{"formula": "NbTa₄", "sg": "I4/m, #87", "case": "neutral vacant Ta site (Va_Ta), 25-atom cell, Nb-rich growth conditions", "xc": "HSE06", "remark": "doubtful: it includes the strain energy of another functional's geometry", "E_form [eV]": 3.3}
{"formula": "Mg2Au4CuSn", "sg": "R-3m", "case": "(10-10) surface, 5.3 Å film", "xc": "r2SCAN+SOC", "remark": "doubtful", "DOS within ~0.2 eV of EF [states/eV per atom]": 0.356}
{"formula": "NbCo4Cu", "sg": "F-43m", "case": "neutral Co-on-Nb antisite, 24-atom cell", "xc": "r²SCAN", "DOS within ~0.4 eV of EF [states/eV per atom]": 0.939, "spin polarisation in the vicinity of the Fermi level [%]": -53.42, "net spin magnetisation per cell [μ_B]": 27.6, "maximum atom-resolved spin moment [μ_B]": 2.153}
{"formula": "Al₆P₅As", "sg": "C2, #5", "xc": "r²SCAN", "hole effective mass (harmonic mean over directions) [m_0]": 0.347, "G_Hill [GPa]": 50.47, "modulus of elasticity (Hill average) [GPa]": 127.1, "VRH Poisson's ratio": 0.259, "calculated Vickers hardness (empirical relation) [GPa]": 7.621, "longitudinal acoustic velocity (polycrystalline average) [km/s]": 7.742}
{"formula": "ZrHfSe₃Te", "sg": "C2/m, #12", "xc": "HSE06+D3", "calculated band gap [eV]": 0.4}
{"formula": "Cd₂MgS₂Se(100) slab", "sg": "Imm2, #44", "case": "10.4 Å slab", "xc": "HSE06", "calculated minimum direct energy gap [eV]": 2.862}
{"formula": "NbSc₂LiN₄", "sg": "Fmm2, #42", "case": "Zr-for-Sc substitution (Zr_Sc), 1 out of 8", "xc": "r²SCAN", "cell length a [angstrom]": 6.217, "lattice constant b [angstrom]": 9.047, "unit-cell parameter c [angstrom]": 6.228, "average bond length at the dopant site (6 nearest neighbors) [angstrom]": 2.217, "volume change per atom [%]": 0.179}
{"formula": "Li2ZnGeO4", "sg": "Pmn21", "case": "(010) surface, 11.0 Å film", "xc": "HISS", "calculated band gap [eV]": 6.1}
{"formula": "TlLiSe₂(110) slab", "sg": "I4̄2d, #122", "case": "6.3 Å slab", "xc": "sX-LDA", "E_vac − E_VBM [eV]": 6.3}
{"formula": "ZnCdSi₂P₄", "sg": "I4̄, #82", "case": "Hg-for-Cd substitution (Hg_Cd), 1 out of 5", "xc": "HSE06", "calculated largest gap near EF [eV]": 2.136, "calculated highest occupied to lowest unoccupied eigenvalue gap [eV]": 2.136}
{"formula": "L12 CrPt3", "sg": "Pm-3m", "case": "Sn substituting for Pt, 1 in 24", "xc": "HSE06", "DOS within ~0.4 eV of EF [states/eV per atom]": 0.562, "spin polarisation in the vicinity of the Fermi level [%]": 31.32, "maximum atom-resolved spin moment [μ_B]": 3.391}
{"formula": "Ta4Co5IrAl6", "sg": "Fmm2", "xc": "SOGGA", "remark": "doubtful: it includes the strain energy of another functional's geometry", "mixing energy relative to Ta₂Co₃Al₃ and Ta₂Ir₃Al₃ in the P4̄m2 structure [meV atom⁻¹]": 2.864}
{"formula": "Al₄GaAg₃Sr₂", "sg": "P4̄m2, #115", "case": "neutral native Ga interstitial (Gaᵢ), 30-atom host supercell, chemical potentials taken from the elemental phases", "xc": "HSE06", "remark": "doubtful: it includes the strain energy of another functional's geometry", "E_form [eV]": 0.9}
{"formula": "AsS2", "sg": "P21", "case": "Si substituting for S (site 1 of 8), 1 in 16", "xc": "HSE06+D3", "calculated largest gap near EF [eV]": 1.420, "calculated highest occupied to lowest unoccupied eigenvalue gap [eV]": 1.420}
{"formula": "LaIrSiN", "sg": "P4/nmm", "xc": "r²SCAN", "DOS within ~0.4 eV of EF [states/eV per atom]": 0.308}
{"formula": "Al₄Cu₃Ag₂Ti", "sg": "Cm, #8", "case": "neutral vacant Ag site (Va_Ag) (11-fold site), 30 atoms per supercell", "xc": "PBEsol", "average outward movement of the atoms coordinating the defect site [angstrom]": -0.185, "largest host-atom relaxation distance [angstrom]": 0.827}